## HgS (mercuric sulfide) (P63mc), +1.12% shear strain between [11-20] and [1-100]
DFT-PBEsol results
mean nearest-neighbour distance: 2.548 Å
minimum distance from Hg to its nearest neighbors: 2.548 Å
longest Hg–X distance (X = first-shell neighbor): 2.556 Å

## rhombohedral molybdenum(IV) sulfide, +2% uniaxial strain along [0001], other dimensions held
PBE+D3(BJ) results
mean nearest-neighbour distance: 2.400 Å
minimum distance from S to its nearest neighbors: 2.400 Å
longest S–X distance (X = first-shell neighbor): 2.401 Å

## FeVO4 (iron(III) vanadate) (Cmcm), +1.5% shear strain between [010] and [001]
DFT-PBEsol results
mean nearest-neighbour distance: 1.750 Å
minimum distance from V to its nearest neighbors: 1.676 Å
longest V–X distance (X = first-shell neighbor): 1.771 Å

## BaCoF4 (Cmc21), +1% biaxial strain in the (001) plane, other dimensions held
DFT-r2SCAN results
mean nearest-neighbour distance: 2.125 Å
minimum distance from Ba to its nearest neighbors: 2.643 Å
longest Ba–X distance (X = first-shell neighbor): 2.829 Å

## TaTi2C3 (Immm), +6.75% shear strain between [001] and [100]
DFT-PBE results
mean nearest-neighbour distance: 2.104 Å
minimum distance from Ti to its nearest neighbors: 2.089 Å
longest Ti–X distance (X = first-shell neighbor): 2.273 Å

## Zr4Al3C6 (P63/mmc), +1.2% shear strain between [0001] and [11-20]
DFT-PBEsol results
mean nearest-neighbour distance: 2.157 Å
minimum distance from Al to its nearest neighbors: 1.924 Å
longest Al–X distance (X = first-shell neighbor): 2.051 Å

## CsCl-type AlRu, on the lattice of TiRu
DFT-PBE results
mean nearest-neighbour distance: 2.668 Å
mean bond length between the Al site and its 8 nearest neighbours: 2.668 Å

## SrHfCu10 (P6/mmm), +1.5% biaxial strain in the (10-10) plane, other dimensions held
DFT-PBEsol results
mean nearest-neighbour distance: 2.535 Å
minimum distance from Hf to its nearest neighbors: 2.849 Å
longest Hf–X distance (X = first-shell neighbor): 3.205 Å

## Zr2NbCN2 (P-3m1), on the lattice of Zr2VCN2
DFT-PBE results
mean nearest-neighbour distance: 2.232 Å
mean bond length between the Nb site and its 6 nearest neighbours: 2.198 Å

## TiGe3C4 (P3m1), on the lattice of TiSi3C4
DFT (LDA) results
mean nearest-neighbour distance: 1.902 Å
mean bond length between the Ge site and its 4 nearest neighbours: 1.907 Å

## KAlHf2S5O (Amm2), on the lattice of RbAlHf2S5O
DFT-PBE results
mean nearest-neighbour distance: 2.313 Å
mean bond length between the K site and its 10 nearest neighbours: 3.416 Å

## InSb (indium(III) antimonide) (R-3m), on the lattice of AlSb
DFT-PBEsol results
remark: doubtful: the k-mesh, or the interpolation on it, may be too coarse
mean nearest-neighbour distance: 3.103 Å
mean bond length between the In site and its 12 nearest neighbours: 3.163 Å

## Y2OSeTe (R3m), on the lattice of Bi2OSeTe
PBE+D3(BJ) results
mean nearest-neighbour distance: 2.677 Å
avg. 1NN shell distance (Y site): 2.743 Å

## CdZnSi2O6 (R3), +3% uniaxial strain along [1-100], other dimensions held
DFT-PBEsol results
mean nearest-neighbour distance: 1.848 Å
minimum distance from Zn to its nearest neighbors: 1.944 Å
longest Zn–X distance (X = first-shell neighbor): 1.965 Å

## TiVO4 (Pmn21), +2.25% shear strain between [001] and [100]
DFT-PBEsol results
mean nearest-neighbour distance: 1.798 Å
minimum distance from O to its nearest neighbors: 1.708 Å
longest O–X distance (X = first-shell neighbor): 1.950 Å

## PtNiSi2 (Pmn21), +3% uniaxial strain along [010], other dimensions held
DFT-PBE results
mean nearest-neighbour distance: 2.382 Å
minimum distance from Ni to its nearest neighbors: 2.380 Å
longest Ni–X distance (X = first-shell neighbor): 2.897 Å

## WSi3C4 (P3m1), +2.25% biaxial strain in the (0001) plane, other dimensions held
DFT-r2SCAN results
mean nearest-neighbour distance: 1.936 Å
minimum distance from Si to its nearest neighbors: 1.902 Å
longest Si–X distance (X = first-shell neighbor): 1.927 Å

## WTiSe3Te, freestanding sheet, -1.5% biaxial strain in its plane
DFT-PBE results
mean nearest-neighbour distance: 2.577 Å
separation of the outermost nuclei along the surface normal: 3.562 Å
minimum distance from W to its nearest neighbors: 2.549 Å
longest W–X distance (X = first-shell neighbor): 2.730 Å

## Cd3HgS4 (P-43m), on the lattice of Cd3HgSe4
DFT-PBEsol results
mean nearest-neighbour distance: 2.633 Å
mean bond length between the S site and its 4 nearest neighbours: 2.638 Å

## spinel MgTi2O4, +2% biaxial strain in the (001) plane, other dimensions held
DFT-r2SCAN results
mean nearest-neighbour distance: 2.014 Å
minimum distance from Ti to its nearest neighbors: 2.073 Å
longest Ti–X distance (X = first-shell neighbor): 2.084 Å

## Ba2TiSnO6 (P4/mmm), +1.6% biaxial strain in the (100) plane, other dimensions held
DFT-PBEsol results
mean nearest-neighbour distance: 2.184 Å
minimum distance from Sn to its nearest neighbors: 2.034 Å
longest Sn–X distance (X = first-shell neighbor): 2.140 Å

## Hf2SiN4 (Imma), on the lattice of Ge2SiN4
DFT-PBEsol results
mean nearest-neighbour distance: 1.860 Å
avg. 1NN shell distance (Hf site): 1.982 Å

## Al2NP (R3m), +3% biaxial strain in the (0001) plane, other dimensions held
DFT-PBEsol results
mean nearest-neighbour distance: 2.056 Å
minimum distance from Al to its nearest neighbors: 1.913 Å
longest Al–X distance (X = first-shell neighbor): 2.114 Å

## TiPd (Pm-3m), on the lattice of HfPd
DFT-PBEsol results
mean nearest-neighbour distance: 2.841 Å
mean bond length between the Ti site and its 8 nearest neighbours: 2.841 Å